At the a photodiode's simulation (drift-diffusion from r2SCAN and HSE06, with an input set by hand) level, Mg2Te3O8 (C2/c) (wavelength: 248, thickness: 2000, diameter: 80, bias: 5, gap: HSE06, bands: semilocal, shift: 0.3) (remark: with an input set by hand) shows a QE at 248 nm of 0.00 % and a bandwidth × quantum efficiency of 0.00 GHz.